wurtzite aluminium nitride in P63mc, hafnium on the aluminum site paired with a nitrogen-site vacancy, q = -1, S = 1/2, approximately C1 symmetry; PBEsol on HSE06 geometries; net spin on all the Al atoms 0.44 electrons; net spin on all the Hf atoms 0.30 electrons; net spin on all the N atoms 0.26 electrons
α-Al2O3 in R-3c, interstitial Ta, charge 0, spin 1/2, about C1 symmetry; DD-PBE0 on HSE06 geometries; net spin on all the Al atoms 0.07 electrons; net spin on all the O atoms 0.26 electrons; net spin on all the Ta atoms 0.68 electrons